When tetragonal Be1 Ge1 Hg1 S4 (I-4, no. 82) (on the lattice of BeHgGeSe4) is calculated with DFT (r2SCAN), the theoretical smallest direct gap is 1.575 eV.